DFT results

Task: estimate the anisotropic Eliashberg theory in r2SCAN result for the Y-Zr-Al compound YZr3Al8 (#156) (spin-orbit: if heavy).
Answer: anisotropic Migdal–Eliashberg critical temperature Tc (r²SCAN, SOC-corrected where applicable) 0.0 K

Task: estimate the anisotropic Eliashberg theory in r2SCAN result for NbMoB2 (Amm2) (spin-orbit: if heavy).
Answer: anisotropic Migdal–Eliashberg critical temperature Tc (r²SCAN, SOC-corrected where applicable) 3.8 K